Computed values

crystal; space group; theory; ΔE_f [eV atom⁻¹]
Pt₂GaSn; Pnma; r2SCAN; -0.65
Cr5Fe; Cmmm; r2SCAN; 0.14